DFT results

formula, symmetry, functional, ΔEf [eV atom⁻¹], measured
MgLu2Zn, Fm-3m, HSE, -0.19, -
InGa4As3NSb, Cm, GGA-PBEsol, -0.18, -
LiReCl6, C2/m, BEEF-vdW, -1.00, -
YCo2Si2, I4/mmm, PET-OMat-S (machine-learned potential), -0.83, -
Y2LuF3Br6, C2/m, SCAN+rVV10, -3.01, -
V4C2As3P, Pm, BEEF-vdW, -0.37, -
NbPd6Zn, P4/mmm, r²SCAN, -0.46, -
Au4SnGe3As4, P1, GGA-PBEsol, -0.07, -
Bi2Se2Te, Immm, PET-OMAD-S (machine-learned potential), -0.24, Bi2Se2Te (R-3m): formation enthalpy = -128 kJ/mol
SrAlF6, Fm-3m, mBEEF, -3.39, -
Na3Ti2CoO6, C2/m, GGA-PBEsol, -2.25, -
MgZnCdHgSe4, I-4, MACE-MPA-0 (machine-learned potential), -0.69, -